Simulation summary

Nb2Ta3C2N3 (space group P3m1), Zr at the Ta position (Zr_Ta) (site 1 of 3), 1 out of 12 by PET-OMat-S (machine-learned potential) → substitutional energy 0.44 eV
GaNi2Sc3 (space group P4/mmm) by PBEsol → enthalpy of formation -0.56 eV per atom
Ta3V3Rh2 (space group R32), (10-10) surface, 10.0 Å film by MACE-MPA-0 (machine-learned potential) → specific surface energy 2.50 J/m²
corundum-type Ti2O3 (space group R-3c), Al substituting for Ti, 1 in 16 by HSE06 (remark: doubtful: a missing or small moment may come from starting with too little spin, or none) → DOS within ~0.4 eV of E_F 0.097 states/eV per atom
Eu2H3Br (space group P-3m1), (11-20) surface, 4.0 Å film by PBEsol → electron affinity (EA) 2.10 eV
dimagnesium tricarbide (Mg2C3) (space group Pnnm), Sn at the Mg position (Sn_Mg), 1 out of 12 by DD-RSH-CAM → theoretical maximum gap around the Fermi energy 2.620 eV, theoretical energy gap between occupied and unoccupied states 2.620 eV
D022 tantalum trialuminide, Mn at the Ta position (Mn_Ta), 11.1% Mn substitution by HSE06 → DOS within ~0.4 eV of E_F 0.146 states/eV per atom, spin polarisation of the electronic states near the Fermi level -6.57 %, M_tot per cell 2.693 μB, largest atomic spin magnetic moment 3.658 μB
Fr2Te3(110) surface (space group Cmc21), 20.8 Å thick film by HSE12 → IP 4.53 eV
Al3RhRu2(10-10) surface (space group P-3m1), 10.9 Å thick film by PBEsol → E_vac − E_F 4.53 eV
NiPt4Fe4(100) surface (space group I4/mmm), 16.1 Å thick film by r2SCAN → net magnetic moment μ 1.67 Bohr magnetons per atom
ScPd9Ag2 (space group P4/mmm), Cu substituting for Ag, 1 in 8 by HSE06 (remark: doubtful: it includes the strain energy of another functional's geometry) → substitutional energy -0.10 eV
Al2InSb3(100) surface (space group C2), 20.0 Å thick film by HSE06 → theoretical direct band gap 1.283 eV